Simulation summary

vdW-DF-C09 predicts that Sr6CN2Se (space group P4/mmm) (remark: doubtful: it includes the strain energy of another functional's geometry) has a formation energy of -0.70 eV per atom.
Measurements on CsBr (CsCl type, Pm-3m) find a band gap of 7.3 eV (mostly low-temperature values). PBEsol predicts that B1 cesium bromide has a calculated energy gap of 4.29 eV.